Computed values

DD-r²SCANH with spin-orbit coupling run on layered antiperovskite Li7O2Br3 in I4/mmm finished: excess of the least direct gap over the band gap by DD-r2SCANH = 0.20 eV
r²SCAN run on Sc4CoCl5 in No. 12 finished: density = 3.12 g/cm³, energy above competing phases = 20 meV/atom, cohesive energy = 4.48 eV/atom